Q: What does r²SCAN give for a Ga atom (neighbours O at 1.83, 1.85 and 1.90 Å; H at 1.56 Å; nearest metal Ga at 2.94 Å; 1.56 Å from the defect) at an O vacancy holding one H (charge +1; as H on metal; the missing O was bonded to 2 Ga and 1 Zn; nearest metals Ga at 1.7 Å, Zn at 2.0 Å, Ga at 2.5 Å, Ga at 2.8 Å and Ga at 3.2 Å) in non-crystalline Ga-Zn oxide of metal composition Ga:Zn = 5:1 (remark: not checked against measurements; a learned potential made the glass; without the cell's charged background, about 0.2 eV higher per unit of positive charge; with the core hole its sign may differ)?
A: The initial-state Ga 1s binding-energy shift (relative to its element's mean in the defect-free film) is 0.15 eV and the initial-state Ga 1s binding-energy shift (relative to the same atom without the defect) is 0.28 eV.

Task: estimate the r²SCAN result for a Ga atom (bonded to 4 O; 3.49 Å from the defect) at interstitial H (charge -1; as a hydroxyl; nearest metals Ga at 2.3 Å, Zn at 2.5 Å, Ga at 2.7 Å, Zn at 2.8 Å and Ga at 2.9 Å) in non-crystalline Ga-Zn oxide of metal composition Ga:Zn = 2:1 (remark: not checked against measurements; a learned potential made the glass; metals trap two of the electrons; without the cell's charged background, about 0.2 eV higher per unit of positive charge; with the core hole its sign may differ).
Answer: initial-state Ga 1s binding-energy shift (relative to its element's mean in the defect-free film) -0.30 eV and initial-state Ga 1s binding-energy shift (relative to the same atom without the defect) -0.19 eV

Q: What does r²SCAN give for a Ga atom (bonded to 4 O; 3.93 Å from the defect) at an O vacancy holding one H (charge -1; as H on metal; the missing O was bonded to 2 In and 2 Ga; nearest metals In at 1.6 Å, In at 2.1 Å, Ga at 2.2 Å, Ga at 2.3 Å and Zn at 3.4 Å) in amorphous InGaZnO_x (In/Ga/Zn molar ratio 2/3/1) (remark: not checked against measurements; a learned potential made the glass; metals trap two of the electrons, and in HSE06 such forms are almost never as stable as charge +1; without the cell's charged background, about 0.2 eV higher per unit of positive charge; with the core hole its sign may differ)?
A: The initial-state Ga 1s binding-energy shift (relative to its element's mean in the defect-free film) is -0.03 eV and the initial-state Ga 1s binding-energy shift (relative to the same atom without the defect) is -0.08 eV.

Task: estimate the r²SCAN result for a Ga atom (bonded to 5 O; 2.49 Å from the defect) at interstitial H (charge -1; as a hydroxyl; nearest metals Ga at 2.4 Å, Ga at 2.5 Å, Ga at 2.6 Å, Ga at 3.0 Å and In at 3.1 Å) in amorphous In-Ga-Zn oxide (In:Ga:Zn = 1:4:1) (remark: not checked against measurements; a learned potential made the glass; metals trap two of the electrons, and in HSE06 such forms are almost never as stable as charge +1; without the cell's charged background, about 0.2 eV higher per unit of positive charge; with the core hole its sign may differ).
Answer: initial-state Ga 1s binding-energy shift (relative to its element's mean in the defect-free film) -0.06 eV and initial-state Ga 1s binding-energy shift (relative to the same atom without the defect) 0.39 eV

Task: estimate the r²SCAN result for a Ga atom (bonded to 4 O; 2.63 Å from the defect) at an O vacancy (charge 0; the missing O was bonded to 3 Ga; nearest metals Ga at 1.5 Å, Ga at 1.6 Å, Ga at 2.6 Å, In at 3.1 Å and Ga at 3.4 Å) in non-crystalline In-Ga oxide of metal composition In:Ga = 1:2 (remark: not checked against measurements; a learned potential made the glass; with the core hole its sign may differ).
Answer: initial-state Ga 1s binding-energy shift (relative to its element's mean in the defect-free film) 0.01 eV and initial-state Ga 1s binding-energy shift (relative to the same atom without the defect) -0.18 eV

Q: What does r²SCAN give for a Ga atom (with a share of the trapped electrons; neighbours O at 1.82, 1.88 and 1.94 Å; nearest metal Ga at 2.48 Å; 1.45 Å from the defect) at an O vacancy (charge 0; the missing O was bonded to 3 Ga; nearest metals Ga at 1.5 Å, Ga at 1.5 Å, Ga at 3.4 Å, Ga at 3.7 Å and Ga at 3.7 Å) in non-crystalline In-Ga oxide of metal composition In:Ga = 1:5 (remark: not checked against measurements; a learned potential made the glass; includes a lasting rearrangement of the glass; with the core hole its sign may differ)?
A: The initial-state Ga 1s binding-energy shift (relative to its element's mean in the defect-free film) is -0.54 eV and the initial-state Ga 1s binding-energy shift (relative to the same atom without the defect) is -0.57 eV.

Q: What does r²SCAN give for a Ga atom (with a share of the trapped electrons; neighbours O at 1.85, 1.87 and 1.94 Å; nearest metal Ga at 2.59 Å; 3.73 Å from the defect) at interstitial H (charge -1; as a hydroxyl; nearest metals Zn at 2.2 Å, Zn at 2.4 Å, Ga at 2.5 Å, Ga at 3.0 Å and Ga at 3.0 Å) in amorphous Ga-Zn oxide (Ga:Zn = 1:1) (remark: not checked against measurements; a learned potential made the glass; metals trap two of the electrons; includes a lasting rearrangement of the glass; without the cell's charged background, about 0.2 eV higher per unit of positive charge; with the core hole its sign may differ)?
A: The initial-state Ga 1s binding-energy shift (relative to its element's mean in the defect-free film) is 0.16 eV and the initial-state Ga 1s binding-energy shift (relative to the same atom without the defect) is 0.36 eV.